We ran DFT (r2SCAN) on SiP2O7 (space group P63/m, #176) and found that its formation energy is -2.50 eV/atom.